rVV10 predicts that Te substituting for S (site 3 of 3) in Ta2WS5Se (Cm) (1 in 20) has a density of states within about 0.4 eV of the Fermi level of 0.571 states/eV per atom.